- AlSc$_5$N$_6$ (space group Pmmm, No. 47), neutral vacancy on the Al sublattice (V$_{Al}$), supercell size: 48 atoms: HSE12s (remark: doubtful: the moment doesn't fit the electron count, so bands are partly filled on this k-mesh) theoretical max. energy gap near E$_F$ 0.957 eV, theoretical E$_{LUMO}$ − E$_{HOMO}$ 0.000 eV, net spin magnetisation per cell 2.25 Bohr magnetons, largest local magnetic moment (spin contribution) 0.360 Bohr magnetons
- In6Ga2TeSe7, sheet: r2SCAN+D3(BJ) (remark: doubtful) ionization energy 6.04 eV
- In2Ga6P7As (space group R3m), Cd substituting for Ga (site 6 of 6), 1 in 18: HSE06 hybrid DFT theoretical max. energy gap near E$_F$ 1.607 eV, theoretical E$_{LUMO}$ − E$_{HOMO}$ 0.000 eV
- CuI$_3$ (space group P$\bar{1}$, No. 2), neutral O interstitial (O$_{i}$), supercell size: 32 atoms: r2SCAN+D3(BJ)-ATM electronic density of states near the Fermi level (within about 0.4 eV) 0.501 states/eV per atom
- In$_3$YLa$_2$Se$_6$ (space group C2/m, No. 12): DFT (PBEsol) theoretical E$_{gap}$ 0.68 eV
- Al$_3$Fe$_4$, slab model of the (001) surface, ~10 Å thick ({100} of the parent cubic lattice), outermost Al replaced by In: WC net magnetic moment μ 1.19 μB per atom
- LiCd2GaSe4 (space group I-42m): HSE06 hybrid DFT theoretical E$_{gap}$ 2.39 eV
- ScY$_2$Mg, slab model of the (110) surface, thickness ~7 Å, Al replacing the outermost Mg atoms: r2SCAN meta-GGA electron work function 3.05 eV
- Pd$_5$Ti$_3$ (space group P4/mmm, No. 123): r2SCAN+D3(BJ) volume 15.1 A^3/atom
- IrCaP (space group P2$_1$3, No. 198): r2SCAN meta-GGA heat of formation -1.13 eV per atom
- CoLiRb$_2$Cl$_6$ (space group P$\bar{3}$m1, No. 164), (11$\bar{2}$0) surface, 6.8 Å thick layer: vdW-DF3-opt2 theoretical E$_{gap}$ 1.34 eV
- Pt$_9$MnLa$_2$ (space group P4/mmm, No. 123), neutral vacancy on the Pt sublattice (V$_{Pt}$) (site 2 of 4), supercell size: 24 atoms: DFT (PBEsol) average outward displacement of the defect's nearest neighbors -0.019 Å, largest displacement of a host atom 0.156 Å